{"compound": "vacuum-separated HfO₂ (100) slab containing 8 cation planes and constructed from the tetragonal structure (space group P42/nmc)", "system": "hkl in the 3.6 × 3.6 × 5.2 Å cell setting, 3 HCl/37 Å² adsorbed on each face", "method": "r2SCAN+rVV10", "remark": "not checked against measurements", "percentage change from bulk in the separation of cation layers 1 and 2 (labelled from the surface inwards, mean of upper and lower faces) [%]": -11.2, "percentage change from bulk in the separation of cation layers 2 and 3 (labelled from the surface inwards, mean of upper and lower faces) [%]": 6.8, "percentage change from bulk in the separation of cation layers 3 and 4 (labelled from the surface inwards, mean of upper and lower faces) [%]": -2.2, "percentage change from bulk in the separation of cation layers 4 and 5 (labelled from the surface inwards, mean of upper and lower faces) [%]": 1.4}
{"compound": "free-standing (001) slab of monoclinic (P21/c) ZrO₂ with 4 cation layers", "system": "in-plane lattice constants optimized, areas taken before relaxation, unpassivated", "method": "r2SCAN+rVV10", "remark": "this method missed its lab check; the film left that phase as it relaxed, and what it became depends on the search", "percentage change from bulk in the separation of cation layers 1 and 2 (labelled from the surface inwards, mean of upper and lower faces) [%]": -6.5, "percentage change from bulk in the separation of cation layers 2 and 3 (labelled from the surface inwards, mean of upper and lower faces) [%]": 10.5}
{"compound": "vacuum-separated Hf₀.₅Zr₀.₅O₂ (100) slab containing 6 cation planes and constructed from the antipolar orthorhombic structure (space group Pbca)", "system": "indices for lattice parameters 10.0, 5.2 and 5.1 Å, cation planes alternately Hf and Zr, ε_biaxial = -1.5%, pristine surfaces", "method": "r2SCAN+rVV10", "remark": "this method missed its lab check", "relative change in interlayer spacing from the bulk value for cation layers 1 and 2 (layer 1 at the face with the higher vacuum level) [%]": 11.1, "relative change in interlayer spacing from the bulk value for cation layers 2 and 3 (layer 1 at the face with the higher vacuum level) [%]": -0.2, "relative change in interlayer spacing from the bulk value for cation layers 3 and 4 (layer 1 at the face with the higher vacuum level) [%]": 0.1, "relative change in interlayer spacing from the bulk value for cation layers 4 and 5 (layer 1 at the face with the higher vacuum level) [%]": 0.1, "relative change in interlayer spacing from the bulk value for cation layers 5 and 6 (layer 1 at the face with the higher vacuum level) [%]": -1.8}